{"compound": "monoclinic NaPbCu₂Br₆", "space_group": "C2/c, #15", "method": "r2SCAN+U+rVV10", "calculated E_g^SOC [eV]": 0.00}
{"compound": "tetragonal La₂AgAu₃In₄", "space_group": "P4̄m2, #115", "method": "DFT (r2SCAN)", "calculated E_g^SOC [eV]": 0.00}
{"compound": "monoclinic Ba₂AuIn", "space_group": "P2₁/m, #11", "method": "DFT (r2SCAN)", "calculated E_g^SOC [eV]": 0.00}
{"compound": "cubic La₁₂Ni₆Bi", "space_group": "Im3̄, #204", "method": "DFT (r2SCAN)", "calculated E_g^SOC [eV]": 0.00}
{"compound": "rhombohedral Y₈SiTe₄S₃", "space_group": "R3̄m, #166", "method": "hybrid DFT (HSE06)", "calculated E_g^SOC [eV]": 0.00}
{"compound": "La2Ni2Sb", "space_group": "P4/mbm", "method": "DFT (r2SCAN)", "calculated E_g^SOC [eV]": 0.00}
{"compound": "trigonal Pt₂RhTe₆", "space_group": "P3̄1m, #162", "method": "r2SCAN+rVV10", "calculated E_g^SOC [eV]": 0.00}
{"compound": "CoPtCu", "space_group": "P4/nmm", "method": "DFT (r2SCAN)", "calculated E_g^SOC [eV]": 0.00}